With LAK, we obtain for the (001) surface of gamma-SnF2 (P41212) (10.2 Å film) an ionization potential of 5.62 eV.
With PBE+D3(BJ), we obtain for an isolated sheet of Ga3In3Se5Te (No. 8) (1-layer) (remark: doubtful) an ionization potential of 5.69 eV.